- layered hexagonal polymorph of Al0.67Sc0.33N (kept unbuckled) containing 4.17% zinc in its cation sublattice and 4.17% oxygen in its anion sublattice, fully relaxed Al30Sc16Zn2N46O2 supercell, one special quasi-random structure: HSE06 on r2SCAN+rVV10 geometries (remark: not checked against measurements) ΔE_v relative to wurtzite (anion alignment) 1.05 eV, conduction-band offset relative to the wurtzite phase, aligned at the anions -0.47 eV
- Zn/Sn co-doped rocksalt AlN with 4.17% Zn and 4.17% Sn on the cation sites, fully relaxed Al44Zn2Sn2N48 supercell, one special quasi-random structure: HSE06 on r2SCAN+rVV10 geometries (remark: not checked against measurements) ΔE_v relative to wurtzite (anion alignment) 0.62 eV, conduction-band offset relative to the wurtzite phase, aligned at the anions 0.95 eV
- zinc blende GaN co-doped with 37.5% Zn and 12.5% Mo on the cation sites, fully relaxed Ga24Zn18Mo6N48 supercell, one special quasi-random structure: HSE06 on r2SCAN+rVV10 geometries (remark: not checked against measurements) ΔE_v relative to wurtzite (anion alignment) 0.05 eV, conduction-band offset relative to the wurtzite phase, aligned at the anions 0.59 eV
- zinc blende AlN co-doped with 12.5% In and 12.5% La on the cation sites, fully relaxed Al36In6La6N48 supercell, one special quasi-random structure: HSE06 on r2SCAN+rVV10 geometries (remark: not checked against measurements) ΔE_v relative to wurtzite (anion alignment) 0.04 eV, conduction-band offset relative to the wurtzite phase, aligned at the anions -0.13 eV
- zinc blende ZnO co-doped with 4.17% Na and 4.17% Al on the cation sites, fully relaxed Zn44Na2Al2O48 supercell, one special quasi-random structure: HSE06 on r2SCAN+rVV10 geometries (remark: not checked against measurements) ΔE_v relative to wurtzite (anion alignment) 0.33 eV, conduction-band offset relative to the wurtzite phase, aligned at the anions -0.13 eV
- ZnO in the zinc blende structure with sodium occupying 4.17% of the cation sites and compensating vacancies at 2.08% of the oxygen sites, fully relaxed Zn46Na2O47 supercell, one special quasi-random structure: HSE06 on r2SCAN+rVV10 geometries (remark: not checked against measurements) ΔE_v relative to wurtzite (anion alignment) 0.01 eV, conduction-band offset relative to the wurtzite phase, aligned at the anions -0.11 eV
- zinc blende Al0.67Sc0.33N co-doped with 2.08% Mg and 2.08% Si on the cation sites, fully relaxed Al30Sc16SiMgN48 supercell, one special quasi-random structure: HSE06 on r2SCAN+rVV10 geometries (remark: not checked against measurements) ΔE_v relative to wurtzite (anion alignment) 0.04 eV, conduction-band offset relative to the wurtzite phase, aligned at the anions -0.85 eV
- Al0.75Sc0.25N with dual cation substitution by Ca (8.33%) and Ti (8.33%) in the layered-hexagonal (h-BN-type) phase, layers held planar, fully relaxed Al28Sc12Ti4Ca4N48 supercell, one special quasi-random structure: HSE06 on r2SCAN+rVV10 geometries (remark: not checked against measurements) ΔE_v relative to wurtzite (anion alignment) 0.53 eV, conduction-band offset relative to the wurtzite phase, aligned at the anions -0.14 eV
- zinc blende AlN with Ga on 16.7% of the cation sites and Gd on 16.7% of the cation sites, stress-free, one quasi-random Al32Ga8Gd8N48 cell: HSE06 on r2SCAN+rVV10 geometries (remark: not checked against measurements; 4f levels left out) ΔE_v relative to wurtzite (anion alignment) -0.12 eV, conduction-band offset relative to the wurtzite phase, aligned at the anions -0.13 eV
- ZnO in the zinc blende structure with lithium occupying 8.33% of the cation sites and compensating vacancies at 4.17% of the oxygen sites, fully relaxed Zn44Li4O46 supercell, one special quasi-random structure: HSE06 on r2SCAN+rVV10 geometries (remark: not checked against measurements) ΔE_v relative to wurtzite (anion alignment) -0.01 eV, conduction-band offset relative to the wurtzite phase, aligned at the anions -0.08 eV
- zinc blende AlN co-doped with 12.5% B and 12.5% La on the cation sites, fully relaxed Al36B6La6N48 supercell, one special quasi-random structure: HSE06 on r2SCAN+rVV10 geometries (remark: not checked against measurements) ΔE_v relative to wurtzite (anion alignment) 0.09 eV, conduction-band offset relative to the wurtzite phase, aligned at the anions -0.09 eV
- rock salt AlN with Ga on 4.17% of the cation sites and La on 4.17% of the cation sites, stress-free, one quasi-random Al44Ga2La2N48 cell: HSE06 on r2SCAN+rVV10 geometries (remark: not checked against measurements) ΔE_v relative to wurtzite (anion alignment) 0.45 eV, conduction-band offset relative to the wurtzite phase, aligned at the anions 0.75 eV
- Zn/Sn co-doped rocksalt GaN with 16.7% Zn and 16.7% Sn on the cation sites, fully relaxed Ga32Zn8Sn8N48 supercell, one special quasi-random structure: HSE06 on r2SCAN+rVV10 geometries (remark: not checked against measurements) ΔE_v relative to wurtzite (anion alignment) -0.28 eV, conduction-band offset relative to the wurtzite phase, aligned at the anions -0.21 eV